Simulation summary

| formula | case | functional | Q_Bader of Mo (ground state) [e] | Bader charge on Mo in the core-hole state, including the charge of the hole [e] |
|---|---|---|---|---|
| p(2×1)-O/Mo(110) (0.5 ML, threefold hollow) | surface Mo atom (bonded to O and 10 Mo, and to S of the adsorbate; 1.1 Å below the adsorbate-free surface's top heavy atom) beside intact adsorbed PhSH, at a coverage of 0.89/nm² | r²SCAN on r²SCAN+rVV10 geometries | 0.45 | 0.01 |